With r2SCAN, we obtain for trigonal Sc4B (#164) (remark: the magnetic order is undecided) a magnetic moment of 0.40 Bohr magnetons per atom.

Calculations on monoclinic Fe3Ni2N (#12) with r2SCAN yield a V/N of 10.6 Å^3/atom.

Calculations on tetragonal Co4Ni7PtH (#123) (double counting: fixed, bands: r2scan, kelvin: 600) with r2SCAN+DMFT at 600 K with a fixed double counting yield a spectral weight on magnetic ions normalised to the total at the poorer edge of the DMFT energy gap, assigned 0 if there is no gap or a broad band sets it of 0.00 %.

Calculations on monoclinic Y2ScAlO6 (#14) with r2SCAN yield a calculated density of 5.12 g/cm³, a decomposition energy (negative if stable) of 31 meV/atom and a crystal binding energy relative to isolated atoms of 7.02 eV atom⁻¹.

With r2SCAN, we obtain for triclinic BaHfWO6 (#2) a V/N of 14.6 Å^3/atom.

With r2SCAN+rVV10, we obtain for triclinic NiBSb2 (#2) a heat of formation of -0.05 eV atom⁻¹.

Calculations on the (011) surface of orthorhombic Li3GaBi2 (#72) with r2SCAN+rVV10 yield a surface energy γ of 0.51 J/m².

With r2SCAN+rVV10, we obtain for monoclinic Rb5K4Pt2C4I5 (#5) a calculated density of 3.72 g/cm³, a decomposition energy (negative if stable) of 41 meV/atom and a crystal binding energy relative to isolated atoms of 3.79 eV atom⁻¹.

With r2SCAN, we obtain for double perovskite strontium aluminum tantalate a magnetic moment of 0.00 Bohr magnetons per atom.

Calculations on orthorhombic SrW5Ge3 (#51) with r2SCAN yield a heat of formation of -0.06 eV atom⁻¹.

Calculations on monoclinic TiMoO4F2 (#11) with r2SCAN+rVV10 yield a theoretical bandgap energy of 2.79 eV.

Calculations on ScCr2As3 (R3m) with r2SCAN+rVV10 yield a largest atom-resolved magnetic moment of 2.87 μB, a net magnetization of 0.00 T, a spin polarization ratio at the Fermi energy (absolute value) of 0.00 % and an energy of the lowest non-ferromagnetic order relative to the ferromagnetic state of -54.4 meV per magnetic atom.